First-principles data

| Crystal | Space group | Functional | Result |
|---|---|---|---|
| NiPbIO6 | P312, No. 149 | r2SCAN | nearest neighbours (I–O) 1.89 Å; nearest neighbours (Ni–O) 1.95 Å; nearest neighbours (Pb–O) 2.53 Å |
| Al2Fr2As2O7 | Imm2, No. 44 | r2SCAN shifted to the HSE06 gap | refractive index at 589 nm (along a) 1.76; refractive index at 589 nm (along b) 1.72; refractive index at 589 nm (along c) 1.76 |